Calculated properties

r²SCAN+rVV10+SOC predicts that tetragonal PbHg2ZnTe4 [P-4m2] has a ΔHf of -0.21 eV atom⁻¹.
DFT-r2SCAN gives monoclinic Zn2SeTe [Cm] (lattice parameters set to Mn2SeTe values) a mean distance to the closest neighbouring atom of 2.576 Å and a ⟨d⟩ from the Zn site to its 4 NNs of 2.632 Å.
rev-vdW-DF2 predicts that Nb2ZrSeTe5 [P3m1] (+2.4% biaxial strain in the (0001) plane) has a volume of 27.5 Å³/atom.
PET-OMAD-S (machine-learned potential) gives trigonal SrCaCu2As2 [P-3m1] a C44 of 38.05 GPa, a Poisson's ratio from the Hill-averaged bulk and shear moduli of 0.217, a longitudinal sound speed in the polycrystalline material of 4.712 km/s, a shear sound speed (polycrystalline) of 2.833 km/s and a Debye temperature (elastic) of 341.0 K.
HSE12 gives tetragonal copper niobate [P4_2/mnm] a maximum atom-resolved spin moment of 0.821 Bohr magnetons.
DFT-r2SCAN gives rhombohedral Rh4Pt [R-3m] (remark: doubtful: it includes the strain energy of another functional's geometry) a ΔHf of 0.00 eV atom⁻¹.
DFT-PBEsol gives rhombohedral Hf3MoN3 [R3m] (under 1.5 GPa) a DOS near EF (about ±0.2 eV) of 0.745 states/eV per atom.
DFT-HSE06 gives hexagonal MgCdZnSe3 [P6_3mc] (under 6 GPa) a lattice parameter a of 4.056 Å, a c lattice constant of 20.05 Å, a density of 5.106 g/cm3 and a mean distance to the closest neighbouring atom of 2.462 Å.
HSE03 gives Bi2Se [P-3m1] (+1.5% shear strain between [11-20] and [1-100]) a calculated electronic band gap of 0.00 eV.
DFT-PBEsol predicts that hexagonal Cu2SnBi [P-6m2] has a volume of 19.7 Å³/atom.
DFT-r2SCAN predicts that rhombohedral ZrTi6Sn4 [R-3m] has a DOS near EF (about ±0.4 eV) of 0.988 states/eV per atom.
HSE06+D3 predicts that α-N [Pa-3] (started as P213) (remark: doubtful: two programs disagree under rev-vdW-DF2) has a volume of 21.3 Å³/atom.
r²SCAN0 gives monoclinic C2H3AuClN [P2_1/m] (under 0.5 GPa) a calculated smallest valence-to-conduction band gap at the same k-point of 5.527 eV.
SevenNet-0 (machine-learned potential) predicts that rhombohedral Sn3CdO4 [R-3m] has a ΔHf of -0.89 eV atom⁻¹.
PET-OMAD-S (machine-learned potential) gives rhombohedral CdIn2SiO6 [R3] (uniaxial ε_[0001] = +4.5%, ε⊥ = 0) an E_strain of 16.88 meV per atom and a σ_uniaxial (tensile > 0) of 10.32 GPa.
DFT-r2SCAN gives rhombohedral FeAu [R-3m] (moments aligned ferromagnetically) a ΔHf of 0.22 eV atom⁻¹.